## P6₃mc phase of ZnO with 2.08% of its zinc atoms replaced by molybdenum (8.8×10²⁰ cm⁻³), periodic dopants in charge state q = 0, undoped lattice parameters from r2SCAN, w/o SOC
LAK on r²SCAN geometries results
remark: not checked against measurements
M_rms·V_cell for dopant scattering of electrons (q = 0.60 Å⁻¹, states 1.05 eV from Ec): 20 eV Å³

## gas-phase reaction Ru(C6H6)(chd) + Si(O)(OSiH3)3 → Ru(cyclo[CH2CHCHCHCHCH])(C6H6) + Si(OH)(OSiH3)3, second reactant: a molecular model of a non-bridging oxygen, which is an Si-O radical; surface modeled: silica; chd: 1,3-cyclohexadiene
ωB97X-D3(BJ) results
Hirshfeld charge q(Ru) in the first product: 0.29 e
O-H distance (new bond, second product): 0.96 angstrom
Mayer's bond order for the new oxygen-hydrogen bond in the second-listed product: 0.93
net charge on the second product's reaction-site oxygen from Hirshfeld population analysis: -0.31 e

## thiophene adsorbed on bare cubic TaN(100), distorted, adsorbed as the whole molecule, 0.65 per square nanometre
rev-vdW-DF2 results
remark: the thin slab distorts; the surface is metastable, as it has a lower form
shortest bond from adsorbate C to surface Ta: 2.31 angstrom

## gas-phase reaction InMe2(NEtMe) → InHMe2 + MeN=CHMe
r²SCAN-D4//PBE0-D3(BJ) results
remark: not checked against measurements
single-step enthalpy barrier at 298 K: 113.6 kJ mol⁻¹

## the third transition state in the aqueous oxidation of the Ga-As bond of Ga(OH)2(H2O)-AsH2 (a cluster model of GaAs) by H2O2, 3 further explicit waters, etchant at 1 mol/L, multistep oxidation; at this point: Ga-O forms and Ga-As breaks
B3LYP-D4/C-PCM results
distance between the central Ga and the leaving As: 2.553 angstrom
imaginary frequency magnitude: 57 1/cm
forming Ga–O bond distance: 3.028 angstrom
forming bond–leaving group bond angle: 175 degrees

## gaseous Ge(GeH3)Cl2, name: dichloro(germyl)germanium
ωB97M-V//ωB97X-D3(BJ) results
remark: not checked against measurements
AEA: 3.11 eV

## InGaZnO4 (amorphous, quench rate = 3 K/ps), O atom (bonded to 2 In and 1 Ga at 1.83 to 2.23 Å), quenched, defect-free, sample ID 5
HSE06 on r²SCAN geometries results
remark: such values missed their lab check; a learned potential made the glass
electric quadrupole coupling constant C_Q of the O-17 nucleus: 5.57 MHz

## neutral Co atom interacting with a neutral Os atom in vacuum, lowest-energy state found, separate α and β spatial orbitals
scalar-relativistic PBE0 results
remark: unlike r2SCAN's
net number of unpaired electrons at 1 Å: 1
net number of unpaired electrons at 1.5 Å: 1

## reaction CoOF(g) + e⁻ → CoF(g) + O⁻(g)
ωB97M-V//ωB97X-D3(BJ) results
remark: not checked against measurements; unsure, as CCSD(T) disagrees; a ground state's spin is unsure; spin-contaminated
0 K thermochemical threshold energy: 2.65 eV

## the reaction HCHO* → HCO* + H* on Al-terminated θ-CuAl2(001)
harmonic transition-state theory on r²SCAN+rVV10//rev-vdW-DF2 results
remark: the same calculation in rev-vdW-DF2 missed its lab check on barriers
log10 kf(200 °C) in s⁻¹: -2.5
log10 kf(300 °C) in s⁻¹: 0.3
log10 kf(400 °C) in s⁻¹: 2.3
log10(k_rev/s⁻¹) at 300 °C, per site at unit coverages: 6.3
reactive sticking coefficient at 300 °C (log10): 0.0

## Ir(Me-amd) adsorbed on Si-terminated IrSi(011) (axes b < a < c), Me-amd: N,N'-dimethylacetamidinate
rev-vdW-DF2 results
shortest Ir–Si bond length between adsorbate and surface: 2.30 angstrom
d_min(Ir_ads-Ir_surf): 2.63 angstrom
shortest N–Si bond length between adsorbate and surface: 1.82 angstrom
max. C-N bond length (adsorbate): 1.48 angstrom
intramolecular C–C bond length of the adsorbed species: 1.51 angstrom
Ir–N bond length in the adsorbate: 2.08 angstrom

## CsCl-type RuAl(110) / NaCl-type TaN(111) (11 atomic planes, Ta-terminated) / CsCl-type RuAl(110) junction, stacking sequence from the bottom, 8:12:8 surface-cell match, coherency strain at most 3%, relative azimuthal rotation of close-packed rows between neighbours 7° then 7°
r2SCAN results
remark: this method missed its lab check; an idealized interface; a layer is distorted or partly rebuilt; it has moments that may be an artifact
work of adhesion between TaN and upper RuAl: 5.21 J m-2

## α-cristobalite SiO2(101) with a single-silanol density of 4.9 nm⁻², band of the rock of CH3 bonded to Si (the 3rd highest in wavenumber of 4 such; one mode per cell) at the reacting site after the step O-H* + SiMe3Cl → O-SiMe2Cl* + CH4, cell covering 1.6 square nanometres
PBEsol results
remark: not checked against measurements; the product may have lower forms; rough, from few k-points
integrated IR absorption intensity per cell, summed over both in-plane polarisations: 18 km/mol

## gas-phase EI fragmentation H2SO4 + e⁻ → [HOSO3]⁺ + H + 2e⁻, parent molecule: sulfuric acid
ωB97M-V//ωB97X-D3(BJ) results
remark: not checked against measurements
0 K thermochemical threshold energy: 16.45 eV

## amorphous phase of In-Ga-Zn-O with 1:3:2 cation stoichiometry, O atom (bonded to 1 In and 3 Zn; 3.08 Å from the defect) at an O vacancy holding two H (charge +2; as one H on metal and a hydroxyl; the missing O was bonded to 2 Ga and 1 Zn; nearest metals Ga at 1.7 Å, Zn at 1.9 Å, Ga at 2.5 Å, Ga at 3.1 Å and In at 3.5 Å)
r2SCAN results
remark: not checked against measurements; a learned potential made the glass; without the cell's charged background, about 0.2 eV higher per unit of positive charge; with the core hole its sign may differ
initial-state oxygen 1s core-electron binding energy minus its mean value in the film without defects: -0.04 eV
initial-state O 1s core-level binding energy shift relative to the same atom in the defect-free structure: -0.08 eV

## clean GaP(110), reaction Te (adatom) + P (top layer) → Te (top layer) + P (adatom) (an adatom's exchange into the top layer), 1.25 nm² cell
transition-state theory on r²SCAN+rVV10 results
remark: not checked against measurements; a lower path may exist
log10 of the rate constant in s⁻¹ at 400 °C: -1.5
log10 of the rate constant in s⁻¹ at 550 °C: 1.1
log10 of the rate constant in s⁻¹ at 700 °C: 3.0

## a free-standing (001) film of 8 cation layers cut from polar orthorhombic (Pca21) ZrO2, polar axis c, 1×2 cell, with 1 × (O²⁻ added on the positive face and O²⁻ taken off on the negative face) per 53 Å² cell
r²SCAN+rVV10 results
remark: not checked against measurements
surface energy per unit area (mean of both faces): 2.13 J m-2
E − E(bulk monoclinic P21/c): 478.0 meV per cation
bulk energy difference ΔE, parent phase minus monoclinic (P21/c) phase: 34.8 meV per cation
vacuum level of the positively polarized surface relative to the negatively polarized surface: -0.15 eV

## AlN [P63mc], cleavage through a sheet of interstitial H in the (10-10) plane, wurtzite structure, 3.24 H per nm² or 1 per 2 primitive cells of the plane, neutral cell, cut between atomic planes 1.79 Å apart, with Al and N outermost on both sides, with H on the relaxed surface after cleaving
r2SCAN results
remark: may depend on the slab's thickness; may be a surface state
ionization energy from the highest occupied level of the H-containing surface: 4.12 eV

## gas-phase reaction [Zn(OH)2]2 → 2 Zn(OH)2
a collision-limit estimate on ωB97M-V//PBE0-D3(BJ) results
remark: not checked against measurements
upper limit of log10 k∞ (k∞ in s⁻¹) at 200 °C: 1.5
upper limit of log10 k∞ (k∞ in s⁻¹) at 300 °C: 4.3
upper limit of log10 k∞ (k∞ in s⁻¹) at 400 °C: 6.4

## the reaction NH2NH* → NH2* + NH* on Rh(111)
rev-vdW-DF2 results
remark: not checked against measurements
reaction energy at infinite separation of the adsorbed species: -1.18 eV

## Cl atom adsorbed on the Al-terminated Al3Ta(110) surface
rev-vdW-DF2 results
shortest Cl–Al bond length between adsorbate and surface: 2.41 angstrom

## missing O atom near the interface of a GeO2 film on Ge(001), 0.6 Å into the amorphous GeO2 from interface 1, total charge 0, reaction: Ge-Ge + HF → Ge-F + H-Ge
r²SCAN + transition-state theory with a kT/h prefactor results
remark: one path at one site in one model; the bonds that change differ from those named; may include a change elsewhere in the stack; not checked against measurements
log10 of the forward rate constant (s⁻¹) from the ZPE-corrected barrier at 125 °C: 1.5
log10 of the forward rate constant (s⁻¹) from the ZPE-corrected barrier at 400 °C: 6.4

## Li2AuSn2 [#141], r2SCAN-optimized geometry
PBEsol + Boltzmann transport with a constant mean free path results
remark: the same calculation in r2SCAN missed its lab check
ordinary RH (B ∥ a, B → 0, 295 K): 7.82 ×10⁻¹⁰ m³/C
normal Hall coefficient at 295 K in a weak magnetic field parallel to c (negative for n-type conduction): 2.21 ×10⁻¹⁰ m³/C
ordinary Hall coefficient R0 in the weak-field limit at 295 K, averaged over directions (negative for electron-like carriers): 5.95 ×10⁻¹⁰ m³/C

## reaction BCl(NH3)(g) + e⁻ → B(NH3)⁺(g) + Cl⁻(g) + e⁻
B2GP-PLYP-D3(BJ)//ωB97X-D3(BJ) results
remark: not checked against measurements
0 K thermochemical threshold energy: 7.24 eV